* Ti$_2$TaSi$_5$Ge in P1: OFR2 (remark: doubtful: it includes the strain energy of another functional's geometry) enthalpy of mixing ΔH$_{mix}$ from the C222 end members Ti$_2$TaGe$_6$ and Ti$_2$TaSi$_6$ 9.089 meV atom⁻¹